First-principles data

At the HSE06-D3(BJ)//r2SCAN+rVV10 with a ωB97M-V cluster correction level, the reaction SiH3CH3(g) → SiH2CH3* + H* (dissociative adsorption) at the two atoms of one dimer (bare Si and bare Si) on otherwise Br-covered Si(001)-2×1 (2.36 nm² cell) (remark: r2SCAN+rVV10 missed its lab check on barriers) shows an activation barrier relative to the adsorbed state of 0.41 eV, a transition state energy with respect to the isolated reactants of -0.45 eV and an activation energy of the reverse reaction of 2.06 eV. According to r2SCAN+rVV10, the reaction Mo(NtBu)2(NMe2)* + H2 → MoH(NtBu)2* + HNMe2 on a-SiO2 (4.1 OH/nm²) after the reaction O-H* + Mo(NtBu)2(NMe2)2 → O-Mo(NtBu)2(NMe2)* + HNMe2 (supercell area of 1.45 nm²) (remark: not checked against measurements; one patch of a glass that a learned potential made; the slab has a lower form) has an activation energy from the adsorbed state of 1.22 eV, a TS energy relative to separated reactants of 1.17 eV, an energy of the adsorbed products relative to the separated reactants of -0.18 eV, a ΔE, separated reactants → separated products of 0.88 eV and a by-product desorption energy of 1.06 eV.